Simulation summary

With PBEsol on HSE06 geometries, we obtain for Bi on Ge's site next to C on Ge's site in diamond-cubic Ge in Fd-3m (at the measured lattice, charge 0, spin 1/2, about C3v symmetry, nucleus: Ge with 3 Ge at 2.43 Å and 1 Bi at 2.72 Å, 4.47 Å from the atom with the most spin, mean of 3 alike) (remark: the isotropic part lacks core polarization) an isotropic ⁷³Ge hyperfine coupling a of -13.8 MHz and an axial ⁷³Ge hyperfine coupling b (A∥ = a + 2b) of -2.68 MHz. With DD-PBE0 on HSE06 geometries, we obtain for a defect pair of a substitutional Al impurity at the Ge site and a substitutional N impurity at the O site (Al_Ge–N_O) in hexagonal GeO2 (charge +1, spin 1/2, about C1 symmetry, nucleus: Ge with 3 O at 1.72 to 1.77 Å and 1 N at 1.92 Å, 1.92 Å from the atom with the most spin) (remark: the isotropic part lacks core polarization) an isotropic ⁷³Ge hyperfine coupling a of 11.7 MHz and an axial ⁷³Ge hyperfine coupling b (A∥ = a + 2b) of 0.70 MHz.